B1 ThC; r2SCAN meta-GGA; magnetization M: 0.0 μB per atom
Sb2OS2 [P21/c]; r²SCAN+D4; magnetization M: 0.0 μB per atom